Simulation summary

Task: estimate the r²SCAN+rVV10 result for tetragonal lanthanum telluride (La4Te7) in P-42m.
Answer: density 6.52 g/cm³, energy above the convex hull of competing phases 19 meV per atom, crystal binding energy relative to isolated atoms 4.87 eV per atom and DOS at EF 0.14 per eV per atom

Q: What does r²SCAN+rVV10 give for orthorhombic yttrium manganese germanide (YMnGe) in Pnma?
A: The density is 6.05 g/cm³, the energy above the convex hull of competing phases is 12 meV per atom, the crystal binding energy relative to isolated atoms is 4.68 eV per atom and the DOS at EF is 0.50 per eV per atom.

Q: What does DFT (r2SCAN) give for tetragonal platinum indium germanide (PtInGe) in P4/nmm?
A: The density is 10.62 g/cm³, the energy above the convex hull of competing phases is 24 meV per atom, the crystal binding energy relative to isolated atoms is 4.44 eV per atom and the DOS at EF is 0.33 per eV per atom.

In experiments on AgAuS (petrovskaite), the density is 9.44 g/cm³ (X-ray density).
Q: What does DFT (r2SCAN) give for AgAuS in P21/m?
A: The density is 8.16 g/cm³, the energy above the convex hull of competing phases is 52 meV per atom and the crystal binding energy relative to isolated atoms is 3.18 eV per atom.

Task: estimate the r²SCAN+U result for monoclinic lithium molybdenum oxide (Li4Mo3O8) in C2.
Answer: density 4.55 g/cm³ and energy above the convex hull of competing phases 68 meV per atom

Task: estimate the DFT (r2SCAN) result for CuMg2InS4 in I-42m.
Answer: density 3.36 g/cm³, energy above the convex hull of competing phases 28 meV per atom and crystal binding energy relative to isolated atoms 3.82 eV per atom

Task: estimate the rev-vdW-DF2 result for monoclinic PdGeTe4 in P2/m.
Answer: density 7.35 g/cm³, energy above the convex hull of competing phases 19 meV per atom and DOS at EF 0.46 per eV per atom

Q: What does DFT (r2SCAN) give for cubic SrCaAl4 intermetallic in F-43m?
A: The density is 2.93 g/cm³, the energy above the convex hull of competing phases is 18 meV per atom, the crystal binding energy relative to isolated atoms is 3.36 eV per atom and the DOS at EF is 0.44 per eV per atom.

Task: estimate the r²SCAN+rVV10 result for tetragonal magnesium cadmium telluride (Mg2CdTe3) in I-4m2.
Answer: density 4.45 g/cm³, energy above the convex hull of competing phases 2 meV per atom and crystal binding energy relative to isolated atoms 2.94 eV per atom

Q: What does r²SCAN+rVV10 give for AgMgGaTe3 in C2221?
A: The density is 5.19 g/cm³, the energy above the convex hull of competing phases is 15 meV per atom and the crystal binding energy relative to isolated atoms is 3.12 eV per atom.

Task: estimate the r²SCAN+D4 result for rhombohedral aluminum selenide (AlSe) in R3m.
Answer: density 3.50 g/cm³ and energy above the convex hull of competing phases 9 meV per atom

Q: What does DFT (r2SCAN) give for tetragonal erbium cobalt carbide (ErCoC) in P4_2/mmc?
A: The density is 8.94 g/cm³, the energy above the convex hull of competing phases is -46 meV per atom and the DOS at EF is 0.27 per eV per atom.

Q: What does r²SCAN+rVV10 give for orthorhombic Hg2CdSe2S in Cmc2_1?
A: The density is 7.05 g/cm³, the energy above the convex hull of competing phases is 39 meV per atom and the crystal binding energy relative to isolated atoms is 2.27 eV per atom.

Q: What does DFT (r2SCAN) give for BaPd3Au2 in P6/mmm?
A: The density is 11.47 g/cm³, the energy above the convex hull of competing phases is -10 meV per atom, the crystal binding energy relative to isolated atoms is 4.06 eV per atom and the DOS at EF is 0.51 per eV per atom.

Task: estimate the DFT (r2SCAN) result for tetragonal Ti8C3N4 in I4/mmm.
Answer: density 5.08 g/cm³, energy above the convex hull of competing phases 15 meV per atom, crystal binding energy relative to isolated atoms 6.81 eV per atom and DOS at EF 0.25 per eV per atom

Q: What does DFT (LDA) give for trigonal scandium carbide (Sc2C) in P-3m1?
A: The density is 3.32 g/cm³, the energy above the convex hull of competing phases is 34 meV per atom and the DOS at EF is 1.02 per eV per atom.